Simulation summary

## Ruddlesden-Popper Sr$_{2}$ZrO$_{4}$ (I4/mmm, #139)
r2SCAN results
E$_{f}$: -3.38 eV atom⁻¹